crystal, symmetry, case, method, result
WC-type NbN, P-6m2, +0.75% biaxial strain in the (0001) plane, DFT-PBEsol, softest optical mode frequency at q = 0 (negative if unstable) 515.5 cm-1
WSbO4, I41/a, on the lattice of WBiO4, DFT-PBEsol, calculated energy gap 0.0 eV